Calculated properties

compound & space group & method & computed band gap [eV] & experiment \\
\hline
hexagonal germanium nitride & No. 176 & HSE06 & 3.38 & - \\
orthorhombic Sr11InSb9 & No. 45 & HSE06 & 1.40 & - \\
K3SbO & P1 & DD-RSH-CAM with spin-orbit coupling & 1.95 & - \\
triclinic Bi16AuZr15O56 & No. 1 & HSE06 & 1.31 & - \\
monoclinic AgAuSe & No. 12 & HSE06 & 1.05 & - \\
Rb16K16NaO8Cl15 & P2 & DD-r2SCANH with spin-orbit coupling & 2.78 & - \\
Mg8AlTe6Se3 & P1 & HSEsol & 1.20 & - \\
cubic Ni2BeAl & No. 225 & r²SCAN & 0.00 & - \\
monoclinic Zn3TeS2 & No. 9 & DD-r2SCANH with spin-orbit coupling & 2.96 & - \\
orthorhombic Sc9Al4N6 & No. 63 & r²SCAN & 0.00 & - \\
chalcopyrite In0.5Ga0.5P & - & r²SCAN & 1.57 & In0.5Ga0.5P (phase not stated): band gap = 1.83 eV (p-type layer in tandem cell) \\
tetragonal Li2ZnSe2 & No. 137 & HSE06 & 2.76 & - \\
HfTa2Co2CuInSn2 & Imm2 & r²SCAN & 0.74 & - \\
monoclinic Yb2TaN3 & No. 15 & HSE06 & 1.20 & - \\
rhombohedral ordered SrTe0.5Se0.5 & No. 166 & HSE06 & 2.56 & - \\
rhombohedral KPt2Te3 & No. 166 & HSE06 & 0.85 & - \\